Simulation summary

Al3Cu2Ag3 in R3m, Ga_Al defect (next to 9 Al and 3 Cu), substituted fraction x = 1/12 by r2SCAN meta-GGA => substitution energy 0.21 eV
Pb4MgS5 in C2/m, Al_Pb defect (site 1 of 2), substituted fraction x = 1/12 by DFT (PBEsol) => substitution energy -0.18 eV
In5PtY3 in P31m, Hg_In defect (9-fold site), substituted fraction x = 1/15 by r2SCAN meta-GGA => substitution energy -0.04 eV
tetragonal scheelite BVO, Ag_V defect, substituted fraction x = 1/4 by r2SCAN meta-GGA => substitution energy 11.79 eV
Pd3ZrGe2 in Pmc21, Hf_Zr defect, substituted fraction x = 1/4 by MS0 (remark: doubtful: it includes the strain energy of another functional's geometry) => substitution energy 0.28 eV
Pt4Zr3Si4 in C2/m, Al_Si defect (next to 6 Pt and 3 Zr), substituted fraction x = 1/12 by PET-MAD-S 1.6 (machine-learned potential) => substitution energy -0.55 eV
ZnPd3Y2Si4 in P-4m2, Ni_Pd defect (5-fold site), substituted fraction x = 1/12 by HSE06 hybrid DFT => substitution energy 0.03 eV
MgLa2Zn4Si3 in C222, Li substituting for Zn (site 1 of 3), 1 in 12 by HSE06 hybrid DFT => substitution energy -0.65 eV
Ba2As in I4/mmm, Sn_As defect, substituted fraction x = 1/10 by OFR2 (remark: doubtful: it includes the strain energy of another functional's geometry) => substitution energy 1.11 eV
Cu2RhTi in I4/mmm, Hf_Ti defect, substituted fraction x = 1/9 by DFT (PBEsol) => substitution energy -0.23 eV
Zr6IrSn2 in P-62m, Sb substituting for Sn, 1 in 6 by r2SCAN meta-GGA => substitution energy -0.67 eV
ZrRhSn in P-62c, Ag substituting for Rh (9-fold site), 1 in 12 by vdW-DF2 (remark: doubtful: it includes the strain energy of another functional's geometry) => substitution energy 2.25 eV
ZnSnMg2O4 in Pmm2, Au_Zn defect, substituted fraction x = 1/4 by DFT-LDA (remark: doubtful: it includes the strain energy of another functional's geometry) => substitution energy 2.11 eV
Y2Se2Te in Immm, Sb_Te defect, substituted fraction x = 1/7 by SevenNet-0+D3(BJ) (machine-learned potential) => substitution energy 1.16 eV
Ga2PdPtLa in Cmme, Au_Pt defect, substituted fraction x = 1/6 by r2SCAN meta-GGA => substitution energy 0.88 eV
TaZrSr2O6 in P-1, vanadium on the tantalum site, substituted fraction x = 1/4 by r2SCAN meta-GGA => substitution energy -1.35 eV